Calculated properties

With r²SCAN+rVV10, we obtain for Cl8 Na2 Pb3 (space group C2/m, no. 12) a max. AOFM for longitudinal acoustic waves of 75.18 10⁻¹⁵ s³/kg, a highest value of the Brillouin figure n⁷p²/(ρv) of 635 10⁻⁹ m² s/kg, a pressure coefficient of the mean refractive index of 34.99 10⁻³ per GPa and a maximum stress-optic constant C of 57.92 per TPa.

With r²SCAN+rVV10, we obtain for Cs2Te2S (space group Pnma) a max. AOFM for longitudinal acoustic waves of 10151.6 10⁻¹⁵ s³/kg, a highest value of the Brillouin figure n⁷p²/(ρv) of 7401.7 10⁻⁹ m² s/kg, a pressure coefficient of the mean refractive index of 267.95 10⁻³ per GPa and a maximum stress-optic constant C of 922.9 per TPa.

Calculations on KAcTe2 (space group P63/mmc) with r²SCAN+rVV10 yield a max. AOFM for longitudinal acoustic waves of 51.33 10⁻¹⁵ s³/kg, a highest value of the Brillouin figure n⁷p²/(ρv) of 686 10⁻⁹ m² s/kg, a pressure coefficient of the mean refractive index of 30.50 10⁻³ per GPa and a maximum stress-optic constant C of 10.36 per TPa.